First-principles data

amorphous Al₂O₃ surface with an OH density of 7.2 nm⁻², WF6 adsorbed on a full inhibitor layer of acetic acid (bound by AcOH + OH* → C2H3O2* + H2O; 5.4 per nm²), 1.11 nm² cell; rev-vdW-DF2//r2SCAN+rVV10 (remark: not checked against measurements; one patch of a glass that a learned potential made; the reference layer relaxed to a lower form; the slab has a lower form); non-dissociative adsorption energy (negative if bound) -0.28 eV